crystal & space group & case & functional & remark & result \\
\hline
alpha-GeS & - & +5.4% shear strain between [100] and [010] & r2SCAN+rVV10 & doubtful & mean electron mass 0.29 m_e \\
CoRh4 & I4/m & - & r2SCAN & - & energy of formation 0.03 eV/atom \\
As2S3 & P-1 & +0.5% uniaxial strain along [010] & rev-vdW-DF2 & - & mean electron mass 0.62 m_e \\
Mg3MnO4 & Cmmm & - & r2SCAN & not the ground state; doubtful & hole mass (harmonic mean over directions) 1.884 m_e \\
Ti4CrMoNi2 & P4/mmm & - & PBEsol+DMFT & - & calculated band gap 0.00 eV \\
KHgCl3 & Pm-3m & - & r2SCAN & - & density of states within about 0.2 eV of the Fermi level 0.066 states/eV per atom; shear modulus (Hill average) 10.79 GPa; Young's modulus (Hill average) 29.27 GPa; elastic constant C11 56.30 GPa; elastic constant C12 23.01 GPa; elastic constant C44 8.01 GPa \\
Ni5Pd & P4/mmm & spins ferromagnetic & LDA & - & net moment 0.54 μB/atom \\
TbTe & Fm-3m & +1% biaxial strain in the (110) plane & PBEsol & doubtful: the cells may be in different spin or electronic states, so their differences needn't come from the stated change & density of states within about 0.2 eV of the Fermi level 3.969 states/eV per atom; mean Fermi velocity 0.795 10⁵ m/s; spin polarisation near the Fermi level -90.14 %; largest spin moment on one atom 5.505 μB; energy relative to the unstrained cell -7.419 meV/atom \\
FeCo2Ni5 & Cmmm & - & HSE06 & - & density of states within about 0.2 eV of the Fermi level 0.225 states/eV per atom; spin polarisation near the Fermi level -6.19 %; largest spin moment on one atom 3.268 μB \\
Zr4PtIn3 & P4/mmm & - & r2SCAN & - & density 8.929 g/cm³; mean distance to the nearest neighbour 3.040 Å; lattice constant a 3.135 Å; lattice constant c 17.11 Å; mean distance from the Pt site to its 12 nearest neighbours 2.968 Å \\
MgCo6GaC2 & Fm-3m & +1.5% uniaxial strain along [111] & PET-OMat-S (machine-learned potential) & - & energy relative to the unstrained cell 1.662 meV/atom; uniaxial stress, positive in tension 3.364 GPa \\
ZrRuSi & P-62m & - & vdW-DF-C09 & doubtful: it includes the strain energy of another functional's geometry & energy of formation -0.96 eV/atom \\